DFT results

the reaction CH3CH2CH* → CH3CH2C* + H* on Mo/N-terminated β-Mo2N(001) / harmonic transition-state theory on r2SCAN+rVV10//rev-vdW-DF2 (remark: the same calculation in rev-vdW-DF2 missed its lab check on barriers) / lg(k_fwd/s⁻¹) at 200 °C: 13.0 / lg(k_fwd/s⁻¹) at 300 °C: 13.1 / lg(k_fwd/s⁻¹) at 400 °C: 13.1 / common logarithm of the rate constant of the back reaction in s⁻¹ per site, at 300 °C and unit coverages: 7.1
conversion of adsorbed N₂H₄ and adsorbed fluorine into adsorbed NH₂NH and adsorbed HF on Mo(111) / harmonic transition-state theory on optB88-vdW//rev-vdW-DF2 (remark: the same calculation in rev-vdW-DF2 missed its lab check on barriers; a lower minimum lies just before the saddle) / base-10 logarithm of the per-site forward rate constant in s⁻¹ at 200 °C and unit coverages: 6.8 / base-10 logarithm of the per-site forward rate constant in s⁻¹ at 300 °C and unit coverages: 7.9 / base-10 logarithm of the per-site forward rate constant in s⁻¹ at 400 °C and unit coverages: 8.6